crystal & case & method & remark & preferred charge state in the p-type limit (Fermi level at the GaN VBM) [e] & stable charge state at the CBM of GaN [e] \\
\hline
Si DB (N_3 back-bonds) with added O, Si3N4 on polar GaN, near-interface & a-Si3N4/GaN(000-1) N-face, interface 2, 1.0 Å into the a-Si3N4 & r²SCAN & one site in one model; shallow levels aren't counted; a lower structure may be missing; the passivant also bonds to other atoms; its rebonding leaves an atom further out short of a bond & 1 & -1 \\
Ga-site vacancy close to the interface of SiO2 on the polar GaN faces & depth 3.9 Å in GaN, interface 2 = N-polar (000-1) GaN meeting SiO2, 4 N nearest neighbours & r²SCAN & one site in one model; shallow levels aren't counted; the defect moves or rebonds away from this site & 3 & -3 \\
F-decorated V_N near the interface between Al2O3 and GaN(0001) & 6.2 Å inside GaN from interface 2, Al2O3/GaN on the (000-1) N face & HSE06 & one site in one model; shallow levels aren't counted & 2 & 0.00 \\
H interstitial near the HfO2/GaN(0001) interface & 2.5 Å from interface 1 on the GaN side, Ga-polar GaN(0001)/HfO2, bound to 1 N in the +1 charge state and 3 Ga in the -1 state & TASK & one site in one model; shallow levels aren't counted & 1 & -1 \\
V_Ga near the Al2SiO5/(0001)-oriented GaN interface & d = 0.8 Å from interface 1 into GaN, (0001) Ga-face of GaN abutting Al2SiO5, NN: 3 N + 1 O & HISS & one site in one model; shallow levels aren't counted; the defect moves or rebonds away from this site; includes a wider rearrangement of the stack; a broken-symmetry spin state & 4 & -3 \\
Ga vacancy with added H near the interface of pseudomorphic Al0.25Ga0.75N on GaN(0001) & 4.2 Å into the Al0.25Ga0.75N from interface 1, the Ga face, (0001), of GaN against Al0.25Ga0.75N & HSE06 & one site in one model; shallow levels aren't counted; the defect moves or rebonds away from this site; a broken-symmetry spin state & 4 & -2 \\